We ran rev-vdW-DF2 on the reaction cyclo[C(CHCH2)CHCHCHCH]* → cyclo[C(CCH2)CHCHCHCH]* + H* on Ru/Si-terminated CsCl-type RuSi(110) precovered with 14.4 Si per nm² (lateral cell area: 0.97 nm²) (remark: not checked against measurements; the surface itself rearranges; the layer rearranges into a higher form than its reference, and a lower one may exist) and found that its reaction energy (each species adsorbed separately) is 0.35 eV.
When the reaction In-O + HBr → In-Br + H-O of one molecule with one In-O bond in In2O3 glass (at one 2.07 Å bond selected for low transition-state and product energies, attacked In coordinated by 5 O, leaving O by 3 In, In–O–In angles of 93° and 115° to the breaking bond) is calculated with r2SCAN+rVV10 (remark: this method missed its lab check on reaction energies; a learned potential made the glass; other bonds change too; the search is unsure in glasses with a metal; the molecule splits at another bond first; the attacked bond doesn't fully break), the reaction energy (from the free gas and the empty glass, negative if favourable) is -0.39 eV.
We ran rev-vdW-DF2 on the reaction PtO(Cp)* → Pt(Cp)* + O* on Pt(111) (remark: this method puts whole depositions too far uphill; an adsorbate's ring lies on the surface, and has nearly left its metal) and found that its reaction energy (each species adsorbed separately) is -0.28 eV.
When the surface reaction CH3CH2CCHCHCHCH_ads → CH3CH2CCHCCHCH_ads + H_ads on CoSi2(110), Co/Si termination is calculated with r2SCAN+rVV10//rev-vdW-DF2 (remark: not checked against measurements), the reaction energy (each species adsorbed separately) is -0.87 eV.